zincblende GeSi, Co at the Si position by r2SCAN with HSE06 band edges (remark: unreliable, as a larger cell changes the relaxation energy greatly; this method missed its lab check on levels) -> average phonon energy for electron capture in charge state 0 32 meV
zinc-blende BP (F-43m), Ta on B's site by r2SCAN with HSE06 band edges (remark: a charge may not be stable; unreliable, as a larger cell changes the relaxation energy greatly) -> average phonon energy for electron capture in charge state +1 22 meV
2H-tungsten diselenide (P6<sub>3</sub>/mmc), Be at the W position by r2SCAN+rVV10 with HSE06 band edges (remark: a lower state may be missing; unreliable, as a larger cell changes the relaxation energy greatly) -> average phonon energy for hole capture in charge state -2 10 meV
diamond-cubic germanium, Pt on a lattice site by r2SCAN with HSE06 band edges (remark: an unsure finite-size correction; unreliable, as a larger cell changes the relaxation energy greatly; this method missed its lab check on levels) -> average phonon energy for hole capture in charge state -1 25 meV
c-silicon, Ce on a lattice site by r2SCAN with HSE06 band edges (remark: not converged with the cell's size; a charge may not be stable; unreliable, as a larger cell changes the relaxation energy greatly; not checked against measurements) -> average phonon energy for hole capture in charge state 0 9 meV